clean (110) surface of tungsten, surface W atom (bonded to H and 10 W; level with the adsorbate-free surface's top heavy atom; one of 3 alike) beside reacted SiH2(NEt2)2 (split into C8H21N2Si (on W) and H (on W)), coverage 0.67 per nm² by PBEsol ΔSCF on r2SCAN+rVV10 geometries (remark: its lab check passed, but had no case like this; other products may be lower) => core-level W 4f7/2 binding energy (from the Fermi level, calibrated to one measured line) 31.22 eV, core-level W 4f7/2 binding-energy shift (relative to the substrate's own line) -0.18 eV